Simulation summary

HfZrTi2O8 in P2 by DFT (r2SCAN) (remark: doubtful: the reference from which the result counts may be unsound) => mixing energy relative to ZrTiO4 and HfTiO4 in the P2/c structure 2.760 meV/atom